rev-vdW-DF2 run on TiNbC2 [P4/mmm, tetragonal], (1 1 0)-oriented surface, film thickness 8.8 Å finished: density of states within about 0.2 eV of the Fermi level = 0.259 states/eV per atom
r2SCAN run on Zr2Ru3PdSi3 [Amm2, orthorhombic], (0 1 0)-oriented surface, film thickness 10.9 Å finished: density of states within about 0.2 eV of the Fermi level = 0.576 states/eV per atom
HSE06 run on MgY3Ir2 [P4/mmm, tetragonal], (1 1 0)-oriented surface, film thickness 9.8 Å finished: density of states within about 0.2 eV of the Fermi level = 0.588 states/eV per atom
r2SCAN+SOC run on Ga3NAsSb [Imm2], (100) surface, 7.5 Å film finished: density of states within about 0.2 eV of the Fermi level = 0.113 states/eV per atom
PBEsol run on Hf2AlN MAX phase, (11-20)-oriented surface, film thickness 7.9 Å finished: density of states within about 0.2 eV of the Fermi level = 0.612 states/eV per atom
r2SCAN+SOC run on BaSr8Ca4 [I4/m, tetragonal], (1 0 0)-oriented surface, film thickness 14.8 Å finished: density of states within about 0.2 eV of the Fermi level = 1.319 states/eV per atom
PBEsol run on YSc2Al [P4mm, tetragonal], (1 1 0)-oriented surface, film thickness 7.0 Å finished: density of states within about 0.2 eV of the Fermi level = 1.520 states/eV per atom
HSE06 run on NbRh [P2/m, monoclinic], (0 0 1)-oriented surface, film thickness 4.5 Å finished: density of states within about 0.2 eV of the Fermi level = 0.969 states/eV per atom